Formula & Symmetry & Case & Functional & Remark & Result \\
\hline
Na3Li3Bi2 & No. 156 & - & SevenNet-0 (machine-learned potential) & - & atomic volume 26.2 Å³/atom \\
Co2Ag & No. 140 & - & PET-OMat-S (machine-learned potential) & - & lowest optical phonon frequency at Γ (imaginary shown as negative) -90.30 cm⁻¹ \\
Ag2CdGeSe4 & No. 121 & - & HSE03 & - & theoretical lowest direct bandgap 0.546 eV \\
defect chalcopyrite ZnGa2Te4 & I-4 & - & DFT (PBEsol) & - & directionally averaged hole effective mass (harmonic mean) 0.190 m_e \\
SnGe2Te3 & No. 139 & under 1.5 GPa & DFT (PBEsol) & - & theoretical band gap 0.00 eV \\
MgZnO2 & No. 187 & -0.8% uniaxial strain parallel to [0001] & r2SCAN meta-GGA & - & atomic volume 11.1 Å³/atom \\
ZnGeS2 & R-3m & - & DFT-LDA & - & electronic density of states near the Fermi level (within about 0.2 eV) 0.097 states/eV per atom \\
Ba2CrMnO6 & No. 164 & (0001) biaxial strain, ε = +2% & PET-OMat-S (machine-learned potential) & - & atomic volume 15.0 Å³/atom \\
Ca2In2O5 & No. 25 & - & DFT (PBEsol) & - & GH 32.30 GPa; aggregate Young's modulus Y (VRH) 86.81 GPa; E − E(Ima2) 64.77 meV atom⁻¹; ν (Hill average) 0.344; vL (polycrystal) 5.390 km s⁻¹ \\
Mg6LaPt & No. 38 & under 1.5 GPa & DFT (PBE) & - & atomic volume 23.0 Å³/atom \\
CaBi3 & No. 221 & - & LDA (VWN) & doubtful & electronic density of states near the Fermi level (within about 0.2 eV) 0.453 states/eV per atom; avg. Fermi velocity vF 9.667 10⁵ m/s \\
NiAg3In8 & C2 & -0.5% uniaxial strain along [001] & DFT (PBEsol) & - & strain energy 0.112 meV atom⁻¹; uniaxial stress (tension positive) -0.207 GPa \\